{"formula": "BiAsSeTe2", "sg": "R3m", "case": "sheet, 2 layers", "xc": "DFT (PBE)", "remark": "doubtful", "conduction band minimum below the vacuum level [eV]": 4.40}
{"formula": "CuPt-ordered GaP0.5As0.5", "case": "(11-20) surface, 8.0 Å film", "xc": "HSE06@PBE", "conduction band minimum below the vacuum level [eV]": 3.71}
{"formula": "PbSnCl4", "case": "two-dimensional (2D) nanosheet", "xc": "DFT (PBE)", "conduction band minimum below the vacuum level [eV]": 4.34}
{"formula": "monoclinic ordered PbSe0.4Te0.6", "sg": "C2/m", "case": "(010) surface, 9.5 Å film", "xc": "DFT (PBEsol)", "conduction band minimum below the vacuum level [eV]": 3.79}
{"formula": "orthorhombic ordered Sn0.5Si0.5O2", "sg": "Cmmm", "case": "(010) surface, 9.7 Å film", "xc": "DFT (r2SCAN)", "conduction band minimum below the vacuum level [eV]": 5.29}
{"formula": "tetragonal In2Te5", "sg": "I4/m", "case": "(100) surface, 8.0 Å film", "xc": "PBE+D3(BJ)", "conduction band minimum below the vacuum level [eV]": 3.86}
{"formula": "γ-LiAlO2", "case": "(001) surface, 9.4 Å film", "xc": "HSE06@PBE", "conduction band minimum below the vacuum level [eV]": 2.13}
{"formula": "BiSb3TeSe5", "case": "two-dimensional (2D) nanosheet", "xc": "PBEsol+D3(BJ)", "conduction band minimum below the vacuum level [eV]": 5.13}